| crystal | system | method | remark | result |
|---|---|---|---|---|
| the gas-phase reaction La(OMe)3 → La(OMe)2 + OMe | - | a collision-limit estimate on r2SCAN-D4//PBE0-D3(BJ) | not checked against measurements | upper limit of log10 k∞ (k∞ in s⁻¹) at 200 °C -29.1; upper limit of log10 k∞ (k∞ in s⁻¹) at 300 °C -20.9; upper limit of log10 k∞ (k∞ in s⁻¹) at 400 °C -15.1 |
| gas-phase reaction VMe4 → VMe3 + Me | - | a collision-limit estimate on ωB97M-V//PBE0-D3(BJ) | not checked against measurements | upper limit of log10 k∞ (k∞ in s⁻¹) at 200 °C -4.9; upper limit of log10 k∞ (k∞ in s⁻¹) at 300 °C -0.9; upper limit of log10 k∞ (k∞ in s⁻¹) at 400 °C 1.9 |
| gas-phase reaction Ga(vinyl)Cl2 → GaCl2 + vinyl | - | a collision-limit estimate on PBE0-D3(BJ) | not checked against measurements | upper limit of log10 k∞ (k∞ in s⁻¹) at 200 °C -17.9; upper limit of log10 k∞ (k∞ in s⁻¹) at 300 °C -11.5; upper limit of log10 k∞ (k∞ in s⁻¹) at 400 °C -6.9 |
| gas-phase reaction SeH(OiPr) → SeH + OiPr | - | a collision-limit estimate on ωB97M(2)//PBE0-D3(BJ) | not checked against measurements | upper limit of log10 k∞ (k∞ in s⁻¹) at 200 °C -7.3; upper limit of log10 k∞ (k∞ in s⁻¹) at 300 °C -2.9; upper limit of log10 k∞ (k∞ in s⁻¹) at 400 °C 0.1 |
| gas-phase reaction LiI → Li + I | - | a collision-limit estimate on PBE0-D3(BJ) | not checked against measurements | upper limit of log10 k∞ (k∞ in s⁻¹) at 200 °C -21.4; upper limit of log10 k∞ (k∞ in s⁻¹) at 300 °C -15.1; upper limit of log10 k∞ (k∞ in s⁻¹) at 400 °C -10.7 |
| gas-phase reaction Sc(dmap)3 → Sc(dmap)2 + dmap | dmap: 1-dimethylamino-2-propoxo | a collision-limit estimate on PBE0-D3(BJ) | not checked against measurements; the functionals disagree widely | upper limit of log10 k∞ (k∞ in s⁻¹) at 200 °C -31.3; upper limit of log10 k∞ (k∞ in s⁻¹) at 300 °C -22.0; upper limit of log10 k∞ (k∞ in s⁻¹) at 400 °C -15.5 |
| gas-phase reaction Sc(iPr-fmd)3 → Sc(iPr-fmd)2 + iPr-fmd | iPr-fmd: N,N'-diisopropylformamidinato | a collision-limit estimate on PBE0-D3(BJ) | not checked against measurements | upper limit of log10 k∞ (k∞ in s⁻¹) at 200 °C -27.6; upper limit of log10 k∞ (k∞ in s⁻¹) at 300 °C -18.7; upper limit of log10 k∞ (k∞ in s⁻¹) at 400 °C -12.5 |
| gas-phase reaction Mo(CO)5(SMe2) → Mo(CO)4(SMe2) + CO | - | a collision-limit estimate on ωB97M(2)//PBE0-D3(BJ) | not checked against measurements | upper limit of log10 k∞ (k∞ in s⁻¹) at 200 °C 1.0; upper limit of log10 k∞ (k∞ in s⁻¹) at 300 °C 4.0; upper limit of log10 k∞ (k∞ in s⁻¹) at 400 °C 6.0 |
| gas-phase reaction YCl2(NMe2) → YCl2 + NMe2 | - | a collision-limit estimate on CCSD(T)//PBE0-D3(BJ) | not checked against measurements | upper limit of log10 k∞ (k∞ in s⁻¹) at 200 °C -22.0; upper limit of log10 k∞ (k∞ in s⁻¹) at 300 °C -14.7; upper limit of log10 k∞ (k∞ in s⁻¹) at 400 °C -9.7 |
| the gas-phase reaction BH2(NMe2) → BH2 + NMe2 | - | a collision-limit estimate on CCSD(T)//PBE0-D3(BJ) | not checked against measurements | upper limit of log10 k∞ (k∞ in s⁻¹) at 200 °C -41.5; upper limit of log10 k∞ (k∞ in s⁻¹) at 300 °C -30.8; upper limit of log10 k∞ (k∞ in s⁻¹) at 400 °C -23.4 |
| the gas-phase reaction [CaMe2]2 → 2 CaMe2 | - | a collision-limit estimate on CCSD(T)//PBE0-D3(BJ) | not checked against measurements | upper limit of log10 k∞ (k∞ in s⁻¹) at 200 °C -6.1; upper limit of log10 k∞ (k∞ in s⁻¹) at 300 °C -1.8; upper limit of log10 k∞ (k∞ in s⁻¹) at 400 °C 1.2 |
| the gas-phase reaction Co(CO)2(NO)(PH3) → Co(CO)2(NO) + PH3 | - | a collision-limit estimate on ωB97M(2)//PBE0-D3(BJ) | not checked against measurements; the functionals disagree widely; far from the other functionals | upper limit of log10 k∞ (k∞ in s⁻¹) at 200 °C -7.5; upper limit of log10 k∞ (k∞ in s⁻¹) at 300 °C -3.0; upper limit of log10 k∞ (k∞ in s⁻¹) at 400 °C 0.1 |
| gas-phase reaction AsEt2 → AsEt + Et | - | a collision-limit estimate on ωB97M(2)//PBE0-D3(BJ) | not checked against measurements | upper limit of log10 k∞ (k∞ in s⁻¹) at 200 °C -7.3; upper limit of log10 k∞ (k∞ in s⁻¹) at 300 °C -2.5; upper limit of log10 k∞ (k∞ in s⁻¹) at 400 °C 0.8 |
| the gas-phase reaction Zn(NMe2)(OH) → Zn(NMe2) + OH | - | a collision-limit estimate on ωB97M-V//PBE0-D3(BJ) | not checked against measurements | upper limit of log10 k∞ (k∞ in s⁻¹) at 200 °C -28.5; upper limit of log10 k∞ (k∞ in s⁻¹) at 300 °C -20.4; upper limit of log10 k∞ (k∞ in s⁻¹) at 400 °C -14.7 |
| the gas-phase reaction Se(OSiMe3)2 → Se(OSiMe3) + OSiMe3 | - | a collision-limit estimate on ωB97M-V//PBE0-D3(BJ) | not checked against measurements | upper limit of log10 k∞ (k∞ in s⁻¹) at 200 °C -12.2; upper limit of log10 k∞ (k∞ in s⁻¹) at 300 °C -6.5; upper limit of log10 k∞ (k∞ in s⁻¹) at 400 °C -2.5 |
| gas-phase reaction W(iPr)F5 → WF5 + iPr | - | a collision-limit estimate on ωB97M-V//PBE0-D3(BJ) | not checked against measurements | upper limit of log10 k∞ (k∞ in s⁻¹) at 200 °C 1.5; upper limit of log10 k∞ (k∞ in s⁻¹) at 300 °C 4.8; upper limit of log10 k∞ (k∞ in s⁻¹) at 400 °C 7.1 |
| the gas-phase reaction Pt(CO)3(PEt3) → Pt(CO)2(PEt3) + CO | - | a collision-limit estimate on ωB97M-V//PBE0-D3(BJ) | not checked against measurements | upper limit of log10 k∞ (k∞ in s⁻¹) at 200 °C 11.9 |
| gas-phase reaction Pt(CO)3(CNMe) → Pt(CO)2(CNMe) + CO | CNMe: methyl isocyanide | a collision-limit estimate on CCSD(T)//PBE0-D3(BJ) | not checked against measurements; at the collision or kT/h limit | upper limit of log10 k∞ (k∞ in s⁻¹) at 200 °C 13.0; upper limit of log10 k∞ (k∞ in s⁻¹) at 300 °C 13.1; upper limit of log10 k∞ (k∞ in s⁻¹) at 400 °C 13.1 |
| gas-phase reaction TiCp2(OH)2 → TiCp2(OH) + OH | - | a collision-limit estimate on PBE0-D3(BJ) | not checked against measurements | upper limit of log10 k∞ (k∞ in s⁻¹) at 200 °C -15.2; upper limit of log10 k∞ (k∞ in s⁻¹) at 300 °C -9.2; upper limit of log10 k∞ (k∞ in s⁻¹) at 400 °C -5.1 |
| gas-phase reaction SeH(NHMe) → SeH + NHMe | - | a collision-limit estimate on ωB97M(2)//PBE0-D3(BJ) | not checked against measurements | upper limit of log10 k∞ (k∞ in s⁻¹) at 200 °C -7.1; upper limit of log10 k∞ (k∞ in s⁻¹) at 300 °C -2.8; upper limit of log10 k∞ (k∞ in s⁻¹) at 400 °C 0.3 |
| gas-phase reaction WF2(OH)4 → WF2(OH)3 + OH | - | a collision-limit estimate on ωB97M(2)//PBE0-D3(BJ) | not checked against measurements | upper limit of log10 k∞ (k∞ in s⁻¹) at 200 °C -20.8; upper limit of log10 k∞ (k∞ in s⁻¹) at 300 °C -14.0; upper limit of log10 k∞ (k∞ in s⁻¹) at 400 °C -9.3 |
| gas-phase reaction Ru(EtCp)2 → Ru(EtCp) + EtCp | - | a collision-limit estimate on ωB97M-V//PBE0-D3(BJ) | not checked against measurements; unsure, as CCSD(T) disagrees | upper limit of log10 k∞ (k∞ in s⁻¹) at 200 °C -41.4; upper limit of log10 k∞ (k∞ in s⁻¹) at 300 °C -30.3; upper limit of log10 k∞ (k∞ in s⁻¹) at 400 °C -22.5 |
| gas-phase reaction Zr(NMe2)3(OEt) → Zr(NMe2)2(OEt) + NMe2 | - | a collision-limit estimate on r2SCAN-D4//PBE0-D3(BJ) | not checked against measurements | upper limit of log10 k∞ (k∞ in s⁻¹) at 200 °C -18.1; upper limit of log10 k∞ (k∞ in s⁻¹) at 300 °C -11.6; upper limit of log10 k∞ (k∞ in s⁻¹) at 400 °C -7.0 |
| gas-phase reaction InH3(C2H4) → InH3 + C2H4 | - | a collision-limit estimate on ωB97M-V//PBE0-D3(BJ) | not checked against measurements | upper limit of log10 k∞ (k∞ in s⁻¹) at 200 °C 12.1; upper limit of log10 k∞ (k∞ in s⁻¹) at 300 °C 12.6; upper limit of log10 k∞ (k∞ in s⁻¹) at 400 °C 13.0 |